Simulation summary

Formula & Case & Method & Remark & Reactant E$_{ad}$ (negative for exothermic adsorption) [eV] & E(separated products) − E(separated reactants) [eV] & Overall reaction energy at the most favourable site found (isolated reactants → isolated products) [eV] & Energy change on going from infinitely separated reactants to surface-bound products, before any desorb [eV] & Volatile by-product desorption energy [eV] \\
\hline
(101) surface of α-cristobalite SiO$_{2}$ with 4.9 Q³ silanols per nm² & reaction O-WF5* + H2S → O-WF4(SH)* + HF (co-reactant's ligand exchange; following O-H* + WF6 → O-WF5* + HF; the grafted W is bonded to one O of the surface), 1.63 nm² cell & RPBE//r²SCAN+rVV10 & not checked against measurements & 0.02 & 0.81 & 0.65 & 0.75 & 0.07 \\